DFT results

low-cristobalite SiO<sub>2</sub>(101) carrying 4.9 single (non-geminal) silanols per nm², reaction O-[C3H9Si]* + HfCl4 → O-HfCl3* + [C3H9Si]Cl at a full inhibitor layer of (dimethylamino)trimethylsilane (bound by SiMe3(NMe2) + H* → SiC3H9* + C2H7N; 2.5 per nm²), less one molecule per cell,, 1.63 nm² supercell, gas pressure 10 Pa
functional: transition-state theory on ωB97M-V//r2SCAN+rVV10
remark: not checked against measurements; with estimated vibrations
log10 of the rate constant of the reaction from the adsorbed state in s⁻¹ (250 °C): -6.6

clean W(110), reaction [C2H3O2]* + MoO2(acac)2 → acac* + [C2H3O2]MoO2(acac)* (MoO2(acac)2 = bis(acetylacetonato)dioxomolybdenum) at a full inhibitor layer of acetic acid (bound by AcOH → C2H3O2* + ½ H2; 7.4 per nm²), less one molecule per cell,, 1.48 nm² supercell, gas pressure 10 Pa
functional: transition-state theory on r2SCAN+rVV10
remark: not checked against measurements; from a constrained structure, not a true saddle; its electronic state is in doubt; with estimated vibrations
log10 of the prefactor of the reaction from the adsorbed state in s⁻¹ (250 °C): 8.8
log10 of the rate constant of the reaction from the adsorbed state in s⁻¹ (250 °C): -53.2

pristine TiN(100), reaction [C4H10O3P]* + Mo(CO)6 → [C4H10O3P]Mo(CO)5* + CO at a full inhibitor layer of butylphosphonic acid (bound by BuPO3H2 → PC4H10O3* + ½ H2; 5.6 per nm²), less one molecule per cell,, 1.78 nm² supercell, gas pressure 10 Pa
functional: transition-state theory on optB88-vdW//r2SCAN+rVV10
remark: not checked against measurements; from a constrained structure, not a true saddle; its electronic state is in doubt; with estimated vibrations
Arrhenius activation energy of the reaction from the adsorbed state (250 °C): 3.85 eV
log10 of the rate constant of the reaction from the adsorbed state in s⁻¹ (250 °C): -26.5

a-HfO<sub>2</sub> (6.7 OH/nm²), reaction O-H* + LaCp3 → O-La(C5H5)2* + CpH (LaCp3 = tris(cyclopentadienyl)lanthanum) at a full inhibitor layer of (dimethylamino)trimethylsilane (bound by SiMe3(NMe2) + H* → SiC3H9* + C2H7N; 2.5 per nm²), in-plane cell area 1.19 nm²
functional: r2SCAN+rVV10
remark: not checked against measurements; one patch of a glass that a learned potential made
transition-state energy (relative to the separated reactants): 1.01 eV
activation barrier (from the adsorbed state): 2.14 eV
shift of the transition-state energy by the inhibitor (inhibited less uninhibited surface, each at its best site): 2.14 eV
reaction energy (from the separated reactants to the adsorbed products): 0.56 eV
reaction energy (from the separated reactants to the separated products): -0.17 eV

amorphous Si3N4 with 4.3 NH2 and 4.3 NH per nm², reaction C4H7O2* + H2O → nPrCOOH + OH* at a full inhibitor layer of butanoic acid (bound by nPrCOOH + NH2* → C4H7O2* + NH3; 4.3 per nm²), 1.16 nm² cell
functional: rev-vdW-DF2//r2SCAN+rVV10
remark: r2SCAN+rVV10 missed its lab check on layers' densities and losses; its edge-sharing tetrahedra may be unusually reactive; one patch of a glass that a learned potential made; the slab has a lower form
reaction energy (from the separated reactants to the adsorbed products): -0.44 eV
reaction energy (from the separated reactants to the separated products): 0.09 eV
desorption energy of the gaseous product: 0.53 eV

clean Ru(0001), reaction SiH2(NEt2)2 → SiH(NEt2)2* + H* (SiH2(NEt2)2 = bis(diethylamino)silane) at a full inhibitor layer of butanethiol (bound by BuSH → C4H9S* + ½ H2; 5.7 per nm²), less one molecule per cell,, in-plane cell area 1.57 nm²
functional: optB88-vdW//r2SCAN+rVV10
remark: not checked against measurements
reaction energy (from the separated reactants to the adsorbed products): 0.56 eV

amorphous RuO<sub>2</sub> film on Ru(0001) bearing 3.8 OH/nm² (model of the native oxide on Ru), reaction O-H* + Hf(NEtMe)4 → O-Hf(NEtMe)3* + HNEtMe (Hf(NEtMe)4 = tetrakis(ethylmethylamido)hafnium), in-plane cell area 1.57 nm²
functional: r2SCAN+rVV10
remark: a structure isn't fully relaxed; one patch of a glass that a learned potential made
Bader charge of the reacting H atom at the transition state: 0.58 e
Bader charge of the reacting Hf atom at the transition state: 2.53 e
Bader charge of the reacting N atom at the transition state: -1.21 e

amorphous Al2O3 with 7.2 OH per nm², MoO2Cl2 adsorbed on a full inhibitor layer of butylsilane (bound by SiH3(nBu) + H* → SiC4H11* + H2; 2.7 per nm²), less one molecule per cell,, 1.11 nm² cell
functional: transition-state theory on ωB97M-V//r2SCAN+rVV10
remark: not checked against measurements; one patch of a glass that a learned potential made; the slab has a lower form; with estimated vibrations
Arrhenius activation energy of molecular desorption (400 °C): 0.74 eV
log10 of the rate constant of molecular desorption in s⁻¹ (250 °C): 11.1
log10 of the rate constant of molecular desorption in s⁻¹ (400 °C): 12.7

bare Mo(110), MoF6 adsorbed on a full inhibitor layer of bis(dimethylamino)dimethylsilane (bound by SiMe2(NMe2)2 → SiC6H17N2* + ½ H2; 2.0 per nm²), 1.54 nm² cell, gas at 10 Pa
functional: transition-state theory on rev-vdW-DF2//r2SCAN+rVV10
remark: not checked against measurements; the adsorbed precursor is ionized, so this holds only at about one per cell; with estimated vibrations
log10 of the equilibrium fractional coverage by the intact molecule, ignoring reactions (400 °C): 0.0

clean C54-TiSi<sub>2</sub>(001) surface, reaction [C2H5O]* + MoCl5 → Cl* + [C2H5O]MoCl4 at a full inhibitor layer of ethanol (bound by EtOH → C2H5O* + H*; 5.1 per nm²), 1.57 nm² supercell, gas pressure 10 Pa
functional: transition-state theory on optB88-vdW//r2SCAN+rVV10
remark: not checked against measurements; an unconfirmed saddle; the adsorbed precursor is ionized, so this holds only at about one per cell; the slab has a lower form; with estimated vibrations
Arrhenius activation energy of the reaction from the adsorbed state (400 °C): 0.82 eV
log10 of the rate constant of the reaction from the adsorbed state in s⁻¹ (400 °C): 4.5

clean Cu(111), dimethylbis(methylcyclopentadienyl)hafnium adsorbed on a full inhibitor layer of butanethiol (bound by BuSH → C4H9S* + ½ H2; 6.1 per nm²), less one molecule per cell,, in-plane cell area 1.48 nm²
functional: optB88-vdW//r2SCAN+rVV10
remark: not checked against measurements
molecular adsorption energy (negative if bound): -0.92 eV

Si(100)-(2×1), with one H on each dimer atom, carrying the product of Si-H* + Ru(tmm)(CO)3 → Si-Ru(CO)3(tmm·H)*, reaction Ru(CO)3(tmm·H)* + H2 → RuH(CO)3* + tmm·H2, in-plane cell area 1.18 nm²
functional: r2SCAN+rVV10
remark: the precursor's own reaction is doubtful
length of the new Ru-H bond in the product: 1.66 Å